Calculated properties

With LAK, we obtain for intermetallic Nb3In (space group Cmmm, No. 65) (remark: doubtful: it includes the strain energy of another functional's geometry) an energy relative to the P4/mmm structure of 74.51 meV/atom.
Calculations on palladium silver gold oxide (Pd3Ag2AuO6) (space group P2/m, No. 10) with HSE06 (remark: without LO-TO splitting) yield a highest zone-center phonon of 635 cm-1.
With PET-OMat-S (machine-learned potential), we obtain for cesium scandium aluminum telluride (Cs2ScAlTe4) (space group C2, No. 5) a formation energy of -1.04 eV/atom.
Calculations on intermetallic ScPdCu4 (space group F-43m, No. 216) with PBEsol yield a density of states within about 0.4 eV of the Fermi level of 0.537 states/eV per atom, a shear modulus (Hill average) of 61.86 GPa, a Young's modulus (Hill average) of 163.6 GPa, an elastic constant C11 of 236.7 GPa, an elastic constant C12 of 111.1 GPa and an elastic constant C44 of 61.26 GPa.